Simulation summary

Task: estimate the HISS result for Sc4Mo2AsTe (space group Cmmm).
Answer: lowest optical phonon at the zone centre (negative if imaginary) -148.3 cm⁻¹